{"compound": "InP (F-43m) with a substitutional yttrium concentration of 1.2×10²¹ cm⁻³ (6.25% of the indium sublattice)", "system": "periodic doping, neutral charge state, lattice vectors held at pristine r2SCAN+rVV10 values, SOC off", "method": "r²SCAN", "remark": "not checked against measurements", "dopant scattering potential for electrons (rms matrix element times cell volume, between states 1.07 Å⁻¹ apart and 0.81 eV from the band edge) [eV Å³]": 77}
{"compound": "perovskite SrHfO3 with 1 Zn for Hf and 1 O vacancy in 8 formula units", "system": "lowest arrangement found, stress-free, space group P1, pseudocubic axes a ≤ b ≤ c, single domain at 0 K and fixed strain", "method": "LDA", "remark": "not checked against measurements", "permittivity between fields of ±1 MV/cm (along a)": 26.4, "polarization induced by 1 MV/cm (along a, in the stiffer sense) [μC/cm²]": 2.25, "energy density stored at 1 MV/cm (along a, in the stiffer sense) [J/cm³]": 1.12, "polarization induced by 1 MV/cm (along a, in the softer sense) [μC/cm²]": 2.26, "energy density stored at 1 MV/cm (along a, in the softer sense) [J/cm³]": 1.13}
{"compound": "unfunctionalized AlN(10-10)", "system": "ordered monolayer of the carboxylic acid C7HF5O2 (R-COOH → RCOO* + H*, R = pentafluorophenyl, H* on a surface anion), molecules packed at 3.24 per nm², 2 to a cell", "method": "rev-vdW-DF2", "remark": "not checked against measurements", "reaction energy per molecule (from the uncoated surface and the gas, negative if favourable) [eV]": -4.94, "reaction energy per area (from the uncoated surface and the gas, negative if favourable) [eV/nm²]": -16.0}
{"compound": "Ti(C₆H₆)₂ surface species on C54-TiSi₂(131) with Si and Ti in the outermost layer (axis lengths a < b < c)", "method": "optB88-vdW//rev-vdW-DF2", "remark": "the same calculation in rev-vdW-DF2 missed its lab check on binding energies", "harmonic free energy of adsorption at 10 Pa (200 °C) [eV]": -0.21, "harmonic free energy of adsorption at 10 Pa (300 °C) [eV]": 0.05, "harmonic free energy of adsorption at 10 Pa (400 °C) [eV]": 0.30}
{"compound": "the gas-phase ligand exchange RuCl4 + Zn(C2H5)2 → Ru(C2H5)Cl3 + Zn(C2H5)Cl", "method": "PW6B95-D3(BJ)//ωB97X-D3(BJ)", "remark": "not checked against measurements; a ground state's spin is unsure", "reaction enthalpy at 298 K [kJ/mol]": -146.6}
{"compound": "metal-ferroelectric-metal stack of (111)-oriented Pca2_1 Hf₀.₅Zr₀.₅O₂ and Rh(111) electrodes at zero bias", "system": "6 cation planes thick, ordered alloy, fcc Rh strained to fit the film, abrupt single-domain model, polarization counted from cubic fluorite, with 1/2 O removed and 1/2 F added for each outermost cation at its top interface, at the top electrode", "method": "PBEsol on r2SCAN+rVV10 geometries", "remark": "the same calculation in r2SCAN+rVV10 missed its lab check; includes any change in the interface's bonding", "change in the electron barrier on polarization switching (pointing away from the electrode minus toward it) [eV]": -0.22}
{"compound": "nitrided SiO₂ layer on the basal faces of 4H-SiC", "system": "Si atom (bonded to 4 O at 1.61 to 1.75 Å; 2.5 Å from the defect's centre; 4.6 Å into the amorphous SiO2 from the interface at the Si face (0001) of 4H-SiC) at an O vacancy (charge +1; spin moment 1 μB; 5.4 Å into the amorphous SiO2 from the interface at the C face (000-1) of 4H-SiC) in a stack", "method": "PBEsol ΔSCF on HSE06 geometries", "remark": "atoms' shifts narrowly missed their lab check; one small model of the interface; the carrier is trapped on other atoms nearby; the frozen core made Si's shifts 12% too large in test molecules", "final-state (screening) part of the Si 2p shift (relative to the same atom without the defect) [eV]": -0.17}
{"compound": "4H-SiC", "system": "Mg_{Si}–Si_{C} complex, on the quasi-cubic site of C and the quasi-cubic site of Si, net spin 1 μB at charge +3 and 2 μB at charge +2", "method": "r²SCAN", "remark": "it has rearranged away from the named sites; one charge is never the lowest (negative U); one vibration describes it poorly; from an extrapolated curve; such barriers missed their lab check, and real ones can be far lower", "classical capture barrier from the configuration-coordinate curves (hole capture at charge +2) [eV]": 0.23}
{"compound": "clean Si(100)-p(2×2) buckled-dimer surface after addition of 5.1 HCl per nm²", "system": "recoil ejection of H from the surface, one trajectory with 3.906 eV imparted along the outward normal to H lying 0.81 Å below the uppermost atom and held to the surface by 1 H-Si bond, 1.18 nm² surface cell at 0 K", "method": "r2SCAN molecular dynamics", "rise of the H (at 2.05 fs) [Å]": 0.53, "rise of the H (at 4.59 fs) [Å]": 1.05, "rise of the H (at 8.18 fs) [Å]": 1.52, "rise of the H (at 14.9 fs) [Å]": 2.01, "rise of the H (at 49.8 fs) [Å]": 2.51, "rise of the H (at 73.58 fs) [Å]": 3.06}
{"compound": "fluorinated (0001)-oriented alpha-phase Al₂O₃, fluorine areal density 15.3×10¹⁴ cm⁻²", "system": "reaction Al(NH2)2* + F* + NH3(g) → Al(NH2)3* + HF(g) at a top Al atom (originally bonded to 3 O and 3 F), 1.37 nm² surface cell", "method": "r2SCAN+rVV10", "remark": "not checked against measurements; a state may be metastable", "reaction energy of the ligand's uptake [eV]": 1.07}
{"compound": "Co_3 on clean α-MoO₃(010)", "system": "putative global minimum, unreacted with the surface", "method": "r2SCAN+rVV10", "remark": "this method missed its lab check; an atom lies within the surface; may include a change of the surface itself; includes the cost of raising sunken adatoms to the surface", "binding energy per atom against isolated adatoms (positive if bound) [eV]": -0.60, "energy to detach one atom as an isolated adatom [eV]": -0.80}
{"compound": "CdSe", "space_group": "P63mc", "system": "wurtzite structure, in tension along [2-1-10], other stresses relaxed", "method": "RPBE", "true tensile stress (at 15% tensile strain) [GPa]": 4.28, "true tensile stress (at 17.5% tensile strain) [GPa]": 4.61, "true tensile stress (at 20% tensile strain) [GPa]": 4.84, "true tensile stress (at 22.5% tensile strain) [GPa]": 4.99, "true tensile stress (at 25% tensile strain) [GPa]": 5.08, "true tensile stress (at 27.5% tensile strain) [GPa]": 5.07}
{"compound": "adsorbate-free Ni(111)", "system": "Cl atom (bonded to 3 Ni of the surface) of the adsorbed product of the step MoCl5 → MoCl4* + Cl*, coverage 1.20 × 10¹⁴ cm⁻²", "method": "r2SCAN on r2SCAN+rVV10 geometries", "remark": "the product may have lower forms", "Bader charge of Cl (ground state) [e]": -0.49, "Bader charge of Cl (with the core hole, counting its charge) [e]": -0.02, "adsorbate's gain of Bader electrons with the core hole (which overstates the charge transfer)": 0.64}
{"compound": "Y substitution at Mo paired with a neighbouring H adatom, free-standing 2D 2H-MoS₂", "method": "r2SCAN+rVV10 + spin-orbit coupling", "remark": "the same atoms are lower as another defect; such values missed their lab check", "transition level above valence band (+1/0) [eV]": -0.12, "transition level below conduction band (+1/0) [eV]": 1.85, "transition level relative to the vacuum level (+1/0) [eV]": -6.25, "transition level above valence band (0/-1) [eV]": 0.81, "transition level below conduction band (0/-1) [eV]": 0.91, "transition level relative to the vacuum level (0/-1) [eV]": -5.31}
{"compound": "a-InGaZnO₄ (cooling rate 3 K/ps)", "system": "In atom (neighbours O at 2.10, 2.13, 2.18, 2.23 and 2.39 Å; nearest metal In at 3.17 Å; 2.09 Å from the defect) at an O vacancy holding one H (charge 0; as H on metal; the missing O was bonded to 2 In and 1 Zn; nearest metals In at 1.9 Å, In at 2.1 Å, Zn at 2.1 Å, Ga at 3.3 Å and Zn at 3.4 Å)", "method": "HSE06 on r2SCAN geometries", "remark": "a learned potential made the glass; it may ionize in a larger cell; this form is never the stable one in HSE06", "net s spin on the atom (in its PAW sphere) [electrons]": 0.058, "net p spin on the atom (in its PAW sphere) [electrons]": 0.025, "net d spin on the atom (in its PAW sphere) [electrons]": 0.005}
{"compound": "c-In₂O₃", "system": "N_{O}–Sn_{In} complex, charge +1, spin 1/2, on the In site with 6 O at a mean 2.18 Å, about C1 symmetry, nucleus: In with 5 O at 2.13 to 2.33 Å and 1 N at 2.22 Å, 2.22 Å from the atom with the most spin", "method": "PBEsol on HSE06 geometries", "remark": "the isotropic part lacks core polarization", "isotropic ¹¹⁵In hyperfine coupling a [MHz]": -136, "axial ¹¹⁵In hyperfine coupling b (A∥ = a + 2b) [MHz]": -2.52}
{"compound": "homogeneous gas reaction in which Ta(C₂H₅)(CH₃)₃Cl and Zn(C₂H₅)₂ swap ligands to yield Ta(C₂H₅)₂(CH₃)₃ and Zn(C₂H₅)Cl", "method": "transition-state theory with Eckart tunneling on ωB97M-V//ωB97X-D3(BJ)", "remark": "not checked against measurements", "log10 of the reaction probability per collision (100 °C, high-pressure limit)": -12.6, "log10 of the reaction probability per collision (200 °C, high-pressure limit)": -11.8, "log10 of the reaction probability per collision (300 °C, high-pressure limit)": -11.3, "log10 of the reaction probability per collision (400 °C, high-pressure limit)": -10.9}
{"compound": "unpassivated germanium (100) in the p(2×2) tilted-dimer structure", "system": "C atom (bonded to H, 2 C and Ru; C-C 1.44 to 1.49 Å, C-Ru 2.22 Å; one of 2 alike) of intact adsorbed Ru(EtCp)2, coverage 0.78 × 10¹⁴ cm⁻²", "method": "PBEsol ΔSCF on r2SCAN+rVV10 geometries", "remark": "its lab check passed, but had no case like this; partly dissociated, with a bond stretched by over 18%", "core-level C 1s binding energy (from the vacuum level of the adsorbate-free surface, calibrated to one measured line) [eV]": 289.01}
{"compound": "reaction ScCp3(g) + 9/2 SiH2I2(g) → ScSi(s) + 7/2 SiI2(g) + 15/2 C2H2(g) + 9/2 H2(g) + 2 I(g)", "method": "rev-vdW-DF2", "remark": "this method missed its lab check, putting depositions too far uphill", "electronic reaction energy [eV]": 25.11, "reaction free energy with each gas at 1 bar (200 °C) [eV]": 15.65, "reaction free energy with each gas at 1 bar (300 °C) [eV]": 13.88, "reaction free energy with each gas at 1 bar (400 °C) [eV]": 12.10}
{"compound": "the reaction SiH2I2* → SiH2I* + I* on Co/Si-terminated CoSi(100) precovered with 20.5 Co per nm²", "system": "1.17 nm² cell", "method": "optB88-vdW//rev-vdW-DF2", "remark": "not checked against measurements; an adsorbed state may be short-lived; it may split as it lands", "reaction energy (each species adsorbed separately) [eV]": -2.36}
{"compound": "MgZn3Se4", "space_group": "P-43m", "system": "interstitial Au, an ordered alloy", "method": "DD-RSH-CAM", "remark": "a lower state may be missing; this method missed its lab check", "highest stable charge [e]": 1, "lowest stable charge [e]": -1}
{"compound": "amorphous oxide with a metal composition of In:Ga:Zn = 3:2:1", "system": "102 O atoms, pristine structure from quench run 5", "method": "HSE06 on r2SCAN geometries", "remark": "such values missed their lab check; a learned potential made the glass", "mean size of the quadrupole coupling C_Q of ¹⁷O (over all) [MHz]": 3.78, "mean size of the quadrupole coupling C_Q of ¹⁷O (over the 48 bonded to 3 metals) [MHz]": 5.00, "mean size of the quadrupole coupling C_Q of ¹⁷O (over the 51 bonded to 4 metals) [MHz]": 2.69, "mean size of the quadrupole coupling C_Q of ¹⁷O (over the 3 bonded to 5 metals) [MHz]": 2.61}
{"compound": "pristine Co(0001) surface", "system": "reaction WCl4* → WCl3* + Cl* (further dissociation; following WCl5 → WCl4* + Cl*; the grafted W is bonded to four Co of the surface), 0.84 nm² surface cell", "method": "rev-vdW-DF2//r2SCAN+rVV10", "remark": "not checked against measurements", "reaction energy [eV]": -0.18, "reaction energy (to the product, at the best site found) [eV]": -0.21}
{"compound": "entrance-channel complex of the gas-phase Ir(OH)₃F₃ + H₂O → Ir(OH)₄F₂ + HF protolysis", "system": "spin quartet", "method": "ωB97M-V//ωB97X-D3(BJ)", "remark": "not checked against measurements; strong spin-orbit coupling is left out", "enthalpy at 298 K relative to the separated reactants [kJ/mol]": -45.3}
{"compound": "amorphous oxide with a metal composition of In:Ga:Zn = 1:2:1", "system": "O atom (bonded to 1 In and 2 Ga; to 2 In and 2 Ga without the defect; 3.71 Å from the defect) at interstitial H (charge -1; as a hydroxyl; nearest metals Ga at 2.4 Å, Ga at 2.4 Å, In at 2.8 Å, Ga at 2.9 Å and Ga at 3.0 Å)", "method": "LAK on r2SCAN geometries", "remark": "such values missed their lab check; a learned potential made the glass; it may ionize in a larger cell; metals trap two of the electrons, and in HSE06 such forms are almost never as stable as charge +1; includes a lasting rearrangement of the glass", "quadrupole coupling C_Q of ¹⁷O [MHz]": 4.70}
{"compound": "Nb_Si in RhSi(011) (MnP type, Si termination, depth 2.6 Å)", "system": "indexed with b < a < c", "method": "r2SCAN+rVV10 on rescaled rev-vdW-DF2 geometries", "remark": "the same calculation in rev-vdW-DF2 missed its lab check on pure metals; reference state: a whole plane shifted sideways, so it may depend on the slab's size", "segregation energy (from the like site 4.2 Å deep, negative if this site is favored) [eV]": -0.84}
{"compound": "AlH₂Cl on θ-CuAl₂(101), Al/Cu termination", "method": "detailed balance with unit sticking on rev-vdW-DF2", "remark": "this method missed its lab check on binding energies", "log10 of the desorption rate constant in s⁻¹ (200 °C)": 1.4, "log10 of the desorption rate constant in s⁻¹ (300 °C)": 4.1, "log10 of the desorption rate constant in s⁻¹ (400 °C)": 5.9}
{"compound": "amorphous In-Ga-Zn oxide (In:Ga:Zn = 1:4:1)", "system": "Ga atom (with a share of the trapped electrons; neighbours O at 1.92, 1.93, 2.11 and 2.11 Å; nearest metal Ga at 2.48 Å; 2.54 Å from the defect) at an O vacancy holding one H (charge -1; as H on metal; the missing O was bonded to 1 In and 3 Ga; nearest metals Ga at 1.8 Å, Ga at 2.0 Å, In at 2.5 Å, Ga at 2.5 Å and Ga at 3.1 Å)", "method": "LAK on r2SCAN geometries", "remark": "such values missed their lab check; a learned potential made the glass; metals trap two of the electrons, and in HSE06 such forms are almost never as stable as charge +1", "quadrupole coupling C_Q of ⁷¹Ga [MHz]": -29.7, "field-gradient asymmetry η": 0.19}
{"compound": "the reaction Ni(EtCp)* + H* → Ni* + EtCpH* on Ni/Si-terminated NiSi(010) (axes b < a < c)", "system": "EtCpH: 1-ethylcyclopentadiene", "method": "optB88-vdW//rev-vdW-DF2", "remark": "this method puts whole depositions too far uphill", "reaction energy (each species adsorbed separately) [eV]": -0.36}
{"compound": "BaTiO₃-based perovskite alloy with 2 Na on the Ba sublattice and 2 Ta on the Ti sublattice per 8 formula units", "system": "one SQS supercell relaxed to zero stress, Cm symmetry", "method": "PBEsol", "remark": "not checked against measurements", "lowest zone-center optical phonon (40-atom cell, no LO-TO splitting) [cm-1]": 84, "highest zone-center optical phonon (40-atom cell, no LO-TO splitting) [cm-1]": 865}
{"compound": "the aqueous conversion of [Ca(NH2OH)(OH)(H2O)6]⁺ (dodecahedral, singlet, ligand bound by 1 amine N, protonated at O on N) to [Ca(NH2O)(H2O)6]⁺ (capped trigonal prismatic, singlet, ligand bound by 1 O on N)", "system": "balanced by liquid water; ligand, in any protonation state: hydroxylamine", "method": "LC-ωPBE-D3(BJ)/SMD//B3LYP-D4 with no outer waters", "remark": "not checked against measurements", "standard Gibbs energy change at 25 °C [kJ/mol]": -3.0}
{"compound": "monoclinic HfO₂", "system": "Si_{Hf}–v_{O} complex, at the O site with 3 Hf neighbors (average distance 2.08 Å), spin moment 1 μB in the +1 charge state and 0 μB in the 0 charge state, with the 0 charge state in a metastable structure", "method": "r²SCAN", "remark": "one charge is never the lowest (negative U)", "mass-weighted displacement ΔQ between the charge states (+1/0) [amu^½ Å]": 3.77, "largest displacement of an atom between the charge states (+1/0) [Å]": 0.34}